DFT results

As measured, MnGe (B20, P213) has a saturation moment per atom of 0.95 μB (in a saturating field, 5 K, approximate; field-induced technical saturation above about 13 T, helimagnet, magnetization curves). We ran DFT (LDA) on hexagonal manganese monogermanide (P6/mmm, no. 191) and found that its net magnetic moment μ is 0.8 Bohr magnetons per atom.
We ran HISS on orthorhombic PdVGeSi (Pmn21, no. 31) and found that its calculated band gap is 0.0 eV.
We ran HISS on tetragonal Hf2Ge (hafnium germanide) (I4/mcm, no. 140) and found that its cell volume per atom is 19 Å³ per atom.
We ran GW (G0W0@PBEsol) on orthorhombic Hf2SiGeO8 (C222, no. 21) and found that its calculated band gap is 5.5 eV.
We ran DFT-r2SCAN on hexagonal Sr-Cu-Ga compound Sr2CuGa3 (P-6m2, no. 187) and found that its e-ph resistivity at 300 K (I ∥ ab) is 26.57 μΩ-cm, its phonon-induced electrical resistivity in the c direction at 300 K is 156.3 μΩ-cm, its electron-phonon coupling constant λ is 0.539 and its 300 K electron mean free path is 3.977 nm.
When tetragonal copper(II) oxide (P42/mmc, no. 131) is calculated with MS-B86bl, the near-Fermi-level density of states (DOS, window half-width ≈ 0.2 eV) is 0.535 states/eV per atom and the mean Fermi speed is 3.086 10⁵ m/s.
When rhombohedral Sr2SbBr (R-3m, no. 166) is calculated with DFT (LDA), the calculated band gap is 0.8 eV.
We ran r2SCAN+D3(BJ)-ATM on triclinic In2Si2S3O3 (P1, no. 1) and found that its hole effective mass (harmonic mean over directions) is 1.009 m₀.